Simulation summary

We ran rev-vdW-DF2 on Al(Me-amd)(CH3)2 adsorbed on NiAl(100) with Al termination (Me-amd: N,N'-dimethylacetamidinate) (remark: some starts fell apart, so it may be short-lived) and found that its length of the C–C bond in the adsorbed state is 1.53 Å.
We ran rev-vdW-DF2 on Ru(Me-amd)(CO)2 adsorbed on Al/Ru-terminated RuAl(110) (Me-amd: N,N'-dimethylacetamidinate) and found that its length of the C–C bond in the adsorbed state is 1.51 Å, its r_max(Ru–C), adsorbate-internal bonds is 2.32 Å and its r_max(C–O), adsorbate-internal bonds is 1.19 Å.
We ran rev-vdW-DF2 on CH3CH2CH3 on the mixed cobalt/silicon-terminated CoSi2 (110) surface and found that its length of the C–C bond in the adsorbed state is 1.52 Å.
We ran rev-vdW-DF2 on CH3CH(CH3)OH on Mo(110) with 4.5 preadsorbed N(CH3)2 per nm² (cell cross-section 1.12 nm^2) and found that its length of the C–C bond in the adsorbed state is 1.52 Å and its C–O bond length in the adsorbate is 1.44 Å.